Relaxed structures from a DFT study of interstitial O near the interface of amorphous Al2O3 on amorphous InGaZnO4

They can include metastable forms and reference structures, such as a clean host or a free molecule. Learned potentials proposed many of the starting structures, and made any amorphous part.

A periodic cell (Al52Ga20In20O159Zn20, charge +2), relaxed in r2SCAN:
271
Lattice="11 0 0 0 11 0 0 0 25.6374" pbc="T T T"
Ga 8.327 3.753 0.306
O 7.613 9.454 0.254
O 0.357 9.917 0.293
In 2.623 3.893 0.474
Zn 7.013 0.259 0.595
Zn 3.645 0.404 0.623
O 5.758 7.144 0.698
In 3.6 7.417 1.035
Ga 5.742 5.254 1.11
In 9.471 9.049 1.057
O 5.954 3.2 1.176
O 9.032 5.281 1.18
In 10.998 6.128 1.19
O 1.423 7.696 1.159
O 3.881 5.314 1.326
O 3.465 9.63 1.42
O 9.129 2.584 1.515
Zn 10.992 2.892 1.61
O 3.442 2.148 1.673
O 0.542 1.004 1.764
Zn 1.595 9.629 1.896
O 1.035 4.387 2.163
O 5.831 0.182 2.268
O 8.915 10.584 2.429
Ga 5.552 2.007 2.459
O 9.704 7.531 2.594
O 6.41 5.452 2.918
Zn 8.532 5.776 3.046
Ga 10.502 0.258 3.072
O 4.319 7.586 3.103
In 4.387 9.743 3.319
Ga 2.853 1.867 3.384
Zn 8.805 2.792 3.373
O 0.491 9.707 3.546
O 2.829 0.095 3.634
O 7.128 1.931 3.647
O 1.086 6.648 3.713
Ga 1.407 4.796 3.925
Zn 4.994 4.585 4.037
Ga 10.851 7.993 3.99
In 7.468 10.744 3.993
O 4.615 2.483 4.086
O 9.409 4.37 4.251
Zn 2.892 7.052 4.252
In 6.099 7.2 4.272
O 10.071 1.417 4.429
O 1.661 2.812 4.368
O 6.091 9.273 4.381
O 3.209 5.047 4.576
O 7.998 6.713 4.999
Zn 1.826 10.393 5.123
Ga 6.195 2.295 5.249
O 2.958 8.794 5.176
Zn 10.799 3.038 5.538
O 6.326 4.084 5.494
O 8.766 9.882 5.451
O 0.831 4.739 5.77
O 10.777 8.001 5.837
O 6.956 0.834 5.981
In 8.348 4.768 6.023
O 5.091 6.614 6.072
In 2.606 3.521 6.18
O 4.304 0.516 6.26
O 2.957 0.897 6.297
In 9.58 0.544 6.369
In 8.735 8.055 6.568
O 0.564 10.633 6.642
O 9.249 2.692 6.722
Zn 0.334 6.289 6.719
In 3.839 8.022 6.857
O 4.541 10.315 7.119
O 1.082 2.551 7.303
Zn 5.594 5.142 7.301
O 4.194 3.682 7.425
O 9.475 6.086 7.362
Ga 0.639 8.97 7.482
O 1.772 7.444 7.573
O 7.093 8.649 7.715
In 6.723 10.699 7.709
Zn 1.649 0.75 7.932
O 7.352 4.424 7.919
O 8.697 0.402 8.312
O 10.069 8.762 8.421
In 8.076 2.536 8.518
O 6.128 1.687 8.659
Ga 4.478 2.471 8.745
O 4.203 8.363 8.867
Zn 8.562 5.482 9.023
O 1.981 9.765 8.998
Ga 3.974 10.215 9.012
In 0.324 3.112 9.14
O 5.633 6.058 9.13
O 3.38 1.019 9.159
Zn 2.17 7.696 9.537
In 6.275 8.03 9.524
O 0.389 1.029 9.623
O 9.452 3.775 9.666
O 5.797 10.241 9.714
Ga 9.921 7.904 10.042
O 1.83 4.074 10.063
O 8.23 7.037 10.188
In 9.629 0.191 10.311
O 4.493 3.464 10.344
Ga 4.646 5.311 10.441
O 0.447 6.967 10.382
Zn 1.971 0.015 10.586
Zn 6.258 0.985 10.595
O 8.084 1.596 10.603
O 3.189 6.546 10.75
O 9.758 9.353 11.23
Ga 2.886 3.082 11.28
In 1.214 5.46 11.651
O 3.079 9.674 11.747
O 2.246 1.482 11.782
In 9.131 2.958 11.8
O 5.447 5.967 12.033
Zn 7.539 6.378 12.016
Ga 4.218 7.476 12.022
O 5.684 8.611 12.051
O 5.25 1.235 12.188
O 10.971 3.73 12.234
O 8.115 4.644 12.425
O 10.142 1.029 12.462
O 2.893 4.381 12.541
Zn 4.792 10.399 12.492
Ga 0.9 1.319 13.01
Ga 9.75 8.989 13.054
O 8.2 7.89 13.157
Ga 2.178 9.199 13.334
O 0.476 8.319 13.407
Zn 4.392 4.874 13.536
O 3.182 7.501 13.476
O 0.548 5.682 13.638
Ga 5.984 2.01 13.662
O 7.854 2.21 13.693
Ga 6.606 8.563 13.79
O 1.413 10.817 13.942
O 5.912 3.817 13.977
Al 0.038 4.065 14.066
Al 7.732 4.148 14.078
O 6.184 10.319 14.09
O 0.904 2.541 14.318
O 9.468 10.025 14.533
Al 0.593 7.045 14.661
In 9.302 1.119 14.813
O 9.405 3.871 14.828
O 7.423 5.683 15.018
O 3.087 9.336 15.074
O 5.694 7.718 15.237
O 4.123 5.794 15.311
Al 3.618 7.613 15.326
O 5.334 1.542 15.373
O 10.148 7.31 15.601
Al 6.159 0.016 15.72
O 1.956 6.853 15.712
Al 1.92 10.517 15.678
O 3.067 3.484 15.781
Al 5.812 5.825 15.867
O 0.653 4.331 16.023
Al 9.798 9.064 16.02
Al 1.391 2.587 16.065
Al 2.427 5.125 16.063
Al 8.581 6.578 16.088
O 7.826 0.357 16.229
O 2.257 1.085 16.294
O 8.156 8.365 16.33
O 10.51 1.933 16.43
Al 4.589 2.849 16.405
O 0.423 9.743 16.377
Al 9.798 3.631 16.662
O 5.734 4.208 16.764
O 5.496 9.833 16.824
Al 6.509 8.334 16.962
O 8.057 2.851 17.214
O 8.906 5.195 17.173
O 3.937 7.729 17.279
O 6.683 6.503 17.354
Al 7.276 4.359 17.627
O 2.697 10.226 17.662
Al 7.906 1.203 17.79
O 2.509 5.273 17.829
O 4.296 2.021 17.921
Al 4.154 9.373 17.867
O 1.523 2.65 18.043
Al 2.632 1.127 18.141
Al 0.954 9.644 18.095
Al 2.727 6.929 18.341
O 10.306 3.567 18.484
O 6.484 0.592 18.637
O 1.374 8.008 18.556
O 10.192 9.156 18.602
Al 10.89 1.857 18.695
Al 1.164 4.367 18.656
O 6.759 8.575 18.73
O 0.874 0.273 18.841
O 9.331 0.88 18.771
O 0.123 5.801 18.887
Al 9.462 5.101 19.223
Al 7.218 6.858 19.162
O 7.478 4.798 19.323
O 8.954 6.888 19.329
Al 10.705 7.495 19.294
Al 5.127 1.579 19.467
O 4.546 9.395 19.634
Al 9.487 10.368 19.684
Al 6.384 10.032 19.808
O 3.346 0.944 19.869
O 3.475 6.78 19.933
O 1.907 4.287 20.338
O 6.026 2.848 20.446
O 5.966 6.439 20.352
O 0.465 1.975 20.466
O 7.997 10.242 20.523
Al 0.989 0.249 20.739
Al 4.855 7.811 20.741
Al 6.178 4.669 20.793
O 5.57 0.408 20.871
O 9.801 4.747 20.941
O 2.084 9.805 20.859
Al 3.769 10.534 20.941
O 0.127 7.521 21.018
Al 2.977 5.52 21.059
O 10.454 10.434 21.112
Al 1.341 3.047 21.487
O 6.21 8.829 21.456
O 4.407 4.615 21.627
Al 6.638 1.691 21.816
Al 0.082 5.822 21.823
Al 1.688 8.212 21.793
O 3.633 8.252 22.016
Al 7.62 9.637 22.139
O 1.848 6.313 22.157
O 8.316 2.363 22.253
O 7.226 4.884 22.299
Al 8.912 4.223 22.393
O 2.737 2.493 22.498
O 1.034 0.518 22.551
O 0.472 4.014 22.644
O 3.895 10.952 22.754
Al 4.189 3.41 22.91
Al 10.642 10.272 22.894
O 7.004 0.115 22.997
O 9.086 9.099 23
O 5.662 2.453 23.111
O 9.809 5.96 23.098
Al 2.514 0.893 23.312
O 0.797 8.896 23.299
O 5.059 6.424 23.634
Al 4.168 7.888 23.636
Al 6.622 5.765 23.722
Al 5.38 10.802 23.722
Al 9.304 7.484 23.771
Al 8.774 1.748 23.87
O 10.056 0.546 24.224
O 9.373 3.553 24.223
O 7.612 7.171 24.214
Al 0.154 3.954 24.34
O 5.379 9.106 24.27
O 4.109 3.475 24.683
O 2.832 7.969 24.743
O 2.216 0.553 24.977
Al 5.771 2.649 24.993
Al 1.084 8.395 25.033
O 7.543 1.946 25.145
O 6.751 4.603 25.102
O 5.253 0.812 25.191
O 1.038 5.16 25.239
O 10.304 7.665 25.24
Al 6.58 8.206 25.233
O 0.694 2.592 25.349
Al 0.516 0.739 25.523

A periodic cell (Al52Ga20In20O159Zn20, charge +2), relaxed in r2SCAN:
271
Lattice="11 0 0 0 11 0 0 0 25.6374" pbc="T T T"
O 7.6 9.464 0.249
Ga 8.299 3.75 0.314
O 0.308 9.918 0.279
In 2.598 3.933 0.469
Zn 6.957 0.251 0.567
Zn 3.578 0.48 0.612
O 5.739 7.181 0.697
In 3.593 7.471 1.04
Ga 5.719 5.291 1.1
O 1.407 7.703 1.143
In 9.444 9.054 1.069
O 5.906 3.208 1.179
O 9.014 5.288 1.16
In 10.977 6.133 1.173
O 3.861 5.362 1.322
O 3.413 9.716 1.465
O 3.229 2.188 1.586
O 9.071 2.606 1.577
Zn 10.96 2.891 1.611
O 0.483 0.993 1.763
Zn 1.542 9.625 1.853
O 0.971 4.413 2.183
O 5.848 0.209 2.262
Ga 5.739 2.028 2.508
O 8.911 10.557 2.494
O 9.704 7.525 2.596
O 6.425 5.504 2.903
Zn 8.522 5.772 3.02
Ga 10.486 0.267 3.104
O 4.339 7.671 3.096
Ga 2.885 1.947 3.343
In 4.4 9.83 3.326
Zn 8.817 2.785 3.454
O 0.499 9.701 3.538
O 1.113 6.678 3.724
O 2.896 0.21 3.82
O 7.141 1.921 3.777
O 4.638 2.562 3.945
Ga 1.412 4.826 3.929
Zn 5.05 4.599 4.018
Ga 10.836 7.98 4.003
In 7.519 10.77 4.098
Zn 2.916 7.106 4.245
O 9.389 4.392 4.285
In 6.112 7.267 4.267
O 1.742 2.885 4.397
O 6.088 9.344 4.428
O 10.103 1.422 4.496
O 3.252 5.124 4.542
O 8.009 6.78 5.003
Zn 1.768 10.285 5.044
O 3.008 8.804 5.225
Ga 6.033 2.242 5.391
O 6.288 4.058 5.521
O 8.857 9.889 5.493
Zn 0.005 2.945 5.58
O 0.864 4.758 5.8
O 10.821 8.019 5.848
In 8.326 4.859 5.99
O 7.092 0.894 6.074
O 5.159 6.653 6.078
In 2.767 3.745 6.187
O 3.951 0.362 6.295
In 9.667 0.512 6.473
O 4.391 1.708 6.552
In 8.778 8.085 6.627
O 0.717 10.63 6.643
Zn 0.346 6.308 6.733
In 3.888 8.014 6.897
O 9.709 2.605 7.06
O 1.447 2.492 7.231
O 4.604 10.386 7.177
Zn 5.682 5.214 7.339
O 9.485 6.112 7.368
Ga 0.737 8.968 7.538
O 1.827 7.412 7.584
O 4.143 4.03 7.655
O 7.126 8.671 7.771
In 6.748 10.727 7.765
O 7.443 4.384 7.855
Zn 1.725 0.721 7.965
O 8.71 0.361 8.373
O 10.139 8.762 8.427
Ga 4.46 2.475 8.604
In 8.118 2.521 8.559
O 6.15 1.743 8.7
In 0.262 3.08 8.869
O 4.256 8.336 8.9
Zn 8.58 5.477 9.036
O 2.008 9.727 8.996
O 3.384 0.994 9.12
Ga 3.998 10.184 9.077
O 5.814 6.05 9.195
O 0.389 1.023 9.532
Zn 2.221 7.62 9.555
In 6.33 8.057 9.605
O 9.48 3.801 9.699
O 5.803 10.269 9.756
O 1.681 4.028 10.008
Ga 9.97 7.908 10.059
O 8.295 7.032 10.212
In 9.657 0.205 10.349
O 4.462 3.411 10.304
Ga 4.72 5.243 10.394
O 0.491 6.964 10.4
Zn 1.956 0.02 10.576
Zn 6.224 1.085 10.6
O 8.085 1.611 10.614
O 3.26 6.462 10.709
Ga 2.82 3.087 11.171
O 9.777 9.347 11.237
In 1.136 5.38 11.635
O 3.084 9.689 11.696
O 2.238 1.488 11.755
In 9.16 2.955 11.785
O 5.474 5.869 12.042
Zn 7.579 6.352 12.025
Ga 4.26 7.352 12.021
O 5.701 8.537 12.017
O 5.25 1.2 12.21
O 10.989 3.656 12.313
O 10.158 0.987 12.39
Zn 4.816 10.352 12.44
O 2.833 4.332 12.508
O 8.144 4.623 12.451
Ga 0.894 1.33 12.975
Ga 9.761 9.003 13.063
O 8.218 7.879 13.166
Ga 2.196 9.192 13.289
O 3.193 7.504 13.439
O 0.483 8.322 13.404
Zn 4.353 4.768 13.506
O 0.471 5.67 13.627
Ga 6 1.966 13.671
O 7.87 2.179 13.706
Ga 6.614 8.528 13.786
O 1.433 10.814 13.894
O 5.907 3.775 13.982
Al 0.015 4.044 14.123
Al 7.724 4.114 14.087
O 6.183 10.279 14.077
O 0.744 2.429 14.385
O 9.469 10.031 14.549
Al 0.577 7.038 14.643
In 9.328 1.127 14.851
O 9.375 3.839 14.882
O 7.412 5.661 15.015
O 3.076 9.318 15.057
O 5.679 7.687 15.222
O 4.105 5.764 15.271
Al 3.605 7.593 15.298
O 5.328 1.506 15.375
O 10.146 7.306 15.609
Al 1.907 10.509 15.631
O 3.048 3.453 15.75
O 1.949 6.83 15.678
Al 6.16 10.982 15.709
Al 5.79 5.801 15.841
O 0.656 4.316 15.99
Al 2.423 5.106 16.043
Al 9.785 9.056 16.042
Al 1.369 2.567 16.087
Al 8.579 6.562 16.07
O 7.817 0.352 16.236
O 2.233 1.063 16.291
O 8.134 8.341 16.318
Al 4.573 2.821 16.388
O 0.424 9.74 16.353
O 10.483 1.923 16.537
Al 9.741 3.614 16.703
O 5.704 4.19 16.749
O 5.488 9.804 16.81
Al 6.488 8.3 16.955
O 8.018 2.856 17.247
O 8.881 5.196 17.186
O 3.917 7.711 17.264
O 6.644 6.472 17.355
Al 7.231 4.376 17.631
O 2.694 10.217 17.67
Al 7.87 1.197 17.798
O 2.485 5.26 17.812
O 4.272 2.01 17.912
Al 4.143 9.354 17.853
O 1.514 2.649 18.036
Al 2.613 1.111 18.135
Al 0.951 9.64 18.068
Al 2.703 6.918 18.327
O 10.29 3.573 18.497
O 1.352 8.003 18.538
O 6.448 0.576 18.635
Al 10.855 1.842 18.646
O 10.162 9.15 18.551
Al 1.143 4.359 18.656
O 6.731 8.557 18.724
O 0.849 0.264 18.819
O 9.291 0.87 18.78
O 0.104 5.801 18.879
Al 9.44 5.106 19.22
Al 7.192 6.846 19.165
O 7.446 4.806 19.33
O 8.93 6.891 19.326
Al 10.683 7.494 19.273
Al 5.097 1.573 19.462
O 4.524 9.386 19.628
Al 9.456 10.348 19.662
Al 6.355 10.021 19.801
O 3.321 0.942 19.866
O 3.441 6.775 19.927
O 1.875 4.284 20.34
O 0.437 1.967 20.437
O 5.991 2.848 20.441
O 5.934 6.438 20.356
O 7.97 10.22 20.512
Al 0.954 0.244 20.713
Al 4.823 7.808 20.735
Al 6.146 4.669 20.795
O 2.057 9.803 20.848
O 5.545 0.404 20.871
O 9.767 4.756 20.939
Al 3.74 10.53 20.93
O 0.103 7.521 21
Al 2.944 5.518 21.059
O 10.43 10.408 21.085
Al 1.298 3.035 21.476
O 6.175 8.828 21.46
O 4.375 4.617 21.631
Al 6.605 1.694 21.807
Al 0.051 5.824 21.813
Al 1.659 8.211 21.778
O 3.6 8.248 22.011
Al 7.588 9.636 22.134
O 8.281 2.367 22.244
O 1.814 6.31 22.158
O 7.193 4.884 22.303
Al 8.881 4.223 22.39
O 0.988 0.519 22.526
O 2.698 2.491 22.494
O 0.425 3.999 22.637
O 3.857 10.95 22.745
Al 4.152 3.405 22.905
Al 10.605 10.27 22.872
O 6.981 0.122 22.995
O 9.056 9.097 22.991
O 5.626 2.445 23.109
O 9.789 5.963 23.098
Al 2.466 0.885 23.293
O 0.765 8.895 23.286
O 5.034 6.444 23.645
Al 4.147 7.909 23.631
Al 6.592 5.771 23.723
Al 5.346 10.822 23.707
Al 9.282 7.486 23.768
Al 8.729 1.744 23.86
O 10.009 0.54 24.205
O 9.323 3.558 24.22
O 7.59 7.175 24.209
Al 0.109 3.946 24.333
O 5.362 9.127 24.262
O 4.083 3.498 24.675
O 2.819 8.018 24.748
O 2.152 0.541 24.951
Al 5.729 2.657 24.996
Al 1.055 8.404 25.016
O 6.718 4.618 25.115
O 5.209 0.822 25.185
O 7.51 1.955 25.153
O 1.012 5.148 25.228
O 10.279 7.666 25.239
Al 6.563 8.223 25.217
O 0.603 2.583 25.348
Al 0.46 0.743 25.511

A periodic cell (Al52Ga20In20O159Zn20, charge +1, net moment 1 μB), relaxed in r2SCAN:
271
Lattice="11 0 0 0 11 0 0 0 25.6374" pbc="T T T"
O 7.589 9.487 0.237
Ga 8.296 3.74 0.323
O 0.282 9.916 0.254
In 2.581 3.932 0.513
Zn 6.914 0.254 0.627
Zn 3.566 0.521 0.652
O 5.721 7.188 0.673
Ga 5.699 5.299 1.095
O 8.998 5.292 1.13
In 3.587 7.51 1.057
O 1.398 7.714 1.124
In 9.42 9.081 1.082
O 5.86 3.219 1.189
In 10.97 6.13 1.169
O 3.843 5.387 1.326
O 3.364 9.773 1.538
O 3.123 2.178 1.648
O 9.057 2.62 1.614
Zn 10.954 2.868 1.638
O 0.429 0.958 1.77
Zn 1.492 9.638 1.843
O 0.951 4.413 2.171
O 5.772 0.266 2.263
O 9.663 7.512 2.546
Ga 5.769 2.071 2.564
O 8.86 10.545 2.56
O 6.407 5.533 2.889
Zn 8.476 5.776 2.987
Ga 10.436 0.275 3.148
O 4.334 7.713 3.09
Ga 2.85 1.949 3.435
In 4.37 9.884 3.397
Zn 8.816 2.802 3.51
O 0.457 9.688 3.521
O 1.08 6.659 3.647
O 7.129 1.986 3.83
O 4.602 2.601 3.936
Ga 1.382 4.818 3.941
Zn 5.032 4.627 3.991
Ga 10.785 7.938 3.958
O 2.913 0.251 4.082
Zn 2.893 7.081 4.196
In 7.501 10.899 4.234
O 9.353 4.454 4.286
In 6.068 7.31 4.301
O 1.673 2.942 4.399
O 6.128 9.38 4.365
O 3.239 5.147 4.538
O 10.092 1.424 4.552
O 7.953 6.837 5.023
Zn 1.672 10.108 5.067
O 2.959 8.694 5.215
Ga 5.738 2.321 5.544
Zn 0.037 2.977 5.61
O 6.179 4.14 5.555
O 8.799 10.043 5.653
O 0.864 4.864 5.842
O 10.711 8.052 5.76
In 8.266 4.915 5.979
O 6.863 0.996 6.122
O 5.103 6.741 6.123
In 2.806 3.976 6.321
O 4.785 10.48 6.478
O 4.111 2.222 6.606
In 8.746 8.164 6.642
In 9.781 0.543 6.653
Zn 0.28 6.445 6.719
O 0.817 10.697 6.75
In 3.769 8.002 6.997
O 9.691 2.651 7.072
O 3.614 10.343 7.122
Zn 2.471 0.987 7.182
O 1.431 2.588 7.208
Zn 5.652 5.289 7.347
O 9.422 6.181 7.378
O 1.718 7.551 7.662
O 7.402 4.401 7.833
O 7.098 8.742 7.816
In 6.589 10.778 7.806
Ga 0.783 9.198 7.87
O 3.978 4.437 8.016
O 8.541 0.401 8.407
Ga 4.382 2.617 8.523
O 10.096 8.839 8.487
In 8.055 2.546 8.558
O 6.051 1.827 8.681
In 0.186 3.127 8.804
Zn 8.508 5.519 9.026
O 4.207 8.351 8.996
O 3.347 0.968 9.09
O 5.866 6.093 9.22
O 10.941 1.145 9.44
O 1.845 9.658 9.398
Zn 2.104 7.529 9.63
In 6.32 8.1 9.62
O 9.413 3.853 9.696
Ga 3.789 10.054 9.689
O 5.701 10.338 9.835
Zn 1.601 0.515 10.018
O 1.632 3.967 10.023
Ga 9.92 7.924 10.098
Ga 4.636 5.229 10.246
O 8.261 7.059 10.226
In 9.408 0.191 10.429
O 4.459 3.357 10.355
O 0.386 6.897 10.432
Zn 6.023 1.289 10.577
O 7.942 1.688 10.668
O 3.198 6.409 10.725
Ga 2.805 3.053 11.19
O 9.714 9.349 11.297
O 2.148 1.414 11.61
In 1.113 5.327 11.642
O 3.47 9.473 11.633
In 9.14 3 11.745
Ga 4.299 7.4 11.938
O 5.415 5.826 11.958
Zn 7.503 6.34 11.979
O 5.921 8.408 12.019
O 5.218 1.179 12.282
O 10.981 3.599 12.326
Zn 5.124 10.277 12.445
O 10.083 0.967 12.467
O 8.143 4.645 12.472
O 2.777 4.244 12.57
Ga 0.873 1.286 12.91
Ga 9.822 8.957 13.115
Ga 2.324 9.167 13.207
O 8.343 7.761 13.251
Zn 4.37 4.803 13.411
O 3.272 7.475 13.412
O 0.577 8.31 13.372
O 0.445 5.648 13.624
Ga 5.995 1.997 13.691
O 7.858 2.192 13.743
Ga 6.747 8.426 13.844
O 1.554 10.784 13.777
O 5.901 3.799 14.001
Al 0.04 4.002 14.13
Al 7.742 4.098 14.095
O 6.323 10.194 14.089
O 0.744 2.349 14.368
Al 0.628 7.028 14.619
O 9.534 9.984 14.608
In 9.362 1.096 14.796
O 9.399 3.829 14.893
O 7.441 5.627 15.044
O 3.146 9.299 15.024
O 5.718 7.633 15.234
O 4.129 5.728 15.255
Al 3.649 7.563 15.274
O 5.36 1.456 15.38
Al 1.951 10.489 15.534
O 10.226 7.297 15.636
O 3.077 3.404 15.749
O 1.995 6.801 15.65
Al 6.223 10.942 15.699
Al 5.804 5.747 15.837
O 0.708 4.278 15.953
Al 2.467 5.069 16.017
Al 8.661 6.525 16.025
Al 1.395 2.527 16.067
Al 9.842 9.031 16.14
O 7.864 0.342 16.235
O 2.249 1.014 16.271
O 8.165 8.274 16.314
O 0.519 9.711 16.311
Al 4.6 2.779 16.38
O 10.5 1.9 16.537
Al 9.737 3.575 16.705
O 5.719 4.146 16.754
O 5.544 9.763 16.797
Al 6.519 8.236 16.954
O 8.911 5.186 17.191
O 8.031 2.855 17.266
O 3.938 7.694 17.254
O 6.621 6.414 17.388
Al 7.241 4.388 17.634
O 2.763 10.211 17.704
Al 7.892 1.188 17.791
O 2.506 5.239 17.794
Al 4.199 9.33 17.847
O 4.295 1.975 17.905
O 1.543 2.617 18.02
Al 1.029 9.633 18.022
Al 2.646 1.081 18.122
Al 2.724 6.898 18.309
O 10.159 9.136 18.424
O 10.322 3.555 18.488
O 1.369 7.991 18.516
O 6.471 0.558 18.63
Al 10.88 1.816 18.618
Al 1.165 4.334 18.637
O 6.754 8.526 18.72
O 0.866 0.233 18.799
O 9.312 0.852 18.771
O 0.128 5.784 18.856
Al 9.462 5.092 19.206
Al 7.208 6.816 19.171
Al 10.706 7.476 19.232
O 7.469 4.795 19.34
O 8.953 6.882 19.315
Al 5.116 1.555 19.458
O 4.556 9.368 19.629
Al 9.479 10.314 19.618
Al 6.38 9.999 19.794
O 3.337 0.935 19.87
O 3.45 6.759 19.918
O 1.88 4.265 20.33
O 0.455 1.941 20.419
O 5.996 2.838 20.44
O 5.946 6.422 20.365
O 8 10.189 20.495
Al 0.976 0.22 20.692
Al 4.837 7.793 20.739
Al 6.152 4.655 20.804
O 2.083 9.786 20.835
O 5.566 0.39 20.866
O 9.778 4.747 20.928
Al 3.761 10.521 20.926
O 0.122 7.515 20.962
O 10.46 10.357 21.041
Al 2.948 5.502 21.05
Al 1.293 3.019 21.469
O 6.193 8.816 21.457
O 4.373 4.601 21.634
Al 6.602 1.694 21.814
Al 0.051 5.824 21.798
Al 1.67 8.201 21.763
O 3.609 8.232 22.007
O 1.813 6.297 22.144
Al 7.596 9.637 22.127
O 8.277 2.363 22.244
O 7.201 4.878 22.307
Al 8.893 4.22 22.389
O 0.993 0.493 22.507
O 2.688 2.48 22.498
O 0.413 3.979 22.633
O 3.863 10.947 22.74
Al 10.609 10.256 22.849
Al 4.137 3.398 22.921
O 6.984 0.122 22.992
O 9.062 9.094 22.979
O 5.617 2.444 23.115
O 9.787 5.971 23.076
Al 2.462 0.869 23.295
O 0.766 8.876 23.267
O 5.034 6.438 23.625
Al 4.15 7.905 23.634
Al 6.592 5.766 23.727
Al 5.346 10.827 23.717
Al 9.281 7.485 23.769
Al 8.716 1.74 23.865
O 10.004 0.538 24.177
O 9.317 3.558 24.215
O 7.588 7.176 24.207
Al 0.108 3.929 24.336
O 5.365 9.127 24.253
O 4.059 3.488 24.692
O 2.825 8.043 24.751
O 2.145 0.537 24.955
Al 5.716 2.661 25.014
Al 1.044 8.402 25.009
O 6.701 4.611 25.114
O 5.191 0.826 25.188
O 7.502 1.959 25.167
O 1.007 5.14 25.219
O 10.27 7.671 25.236
Al 6.565 8.231 25.214
O 0.576 2.568 25.358
Al 0.445 0.738 25.511
